First-principles data

Formula	Symmetry	System	Method	Remark	Result
IGZO (InGaZnO4)	P2/m, No. 10	interstitial oxygen, with its cations ordered, in its lowest form at each charge	DFT-HSE06	the supercell may bias an open shell's anisotropy; not checked against measurements	Fermi level above E_V at which the stable charge state changes between +1 and 0, for a hydrostatic volume change of -1.5% 0.726 eV; Fermi level above E_V at which the stable charge state changes between +1 and 0, for a hydrostatic volume change of +1.5% 0.857 eV; CTL (+1/0) referenced to the valence band edge, -2% in-plane biaxial strain on (001) 1.045 eV; CTL (+1/0) referenced to the valence band edge, +2% in-plane biaxial strain on (001) 0.572 eV; (+1/0) charge transition level above the VBM at -1% strain under uniaxial stress along [100] 0.831 eV; (+1/0) charge transition level above the VBM at +1% strain under uniaxial stress along [100] 0.752 eV
amorphous InGaZnO_x (In/Ga/Zn molar ratio 1/3/6)	-	O atom (of a hydroxyl; neighbours Zn at 2.00 Å (which has 4 O), Zn at 2.12 Å (5 O), Zn at 2.19 Å (5 O); H at 0.990 Å; 0.99 Å from the defect) at interstitial H (charge +1; as a hydroxyl; nearest metals Zn at 2.4 Å, Zn at 2.5 Å, Zn at 2.6 Å, Zn at 2.8 Å and Zn at 2.9 Å)	HSE06 ΔSCF on r²SCAN geometries	a learned potential made the glass; includes a lasting rearrangement of the glass; without the cell's charged background, about 0.2 eV higher per unit of positive charge	ΔBE(O 1s) relative to the O mean in the defect-free film 1.27 eV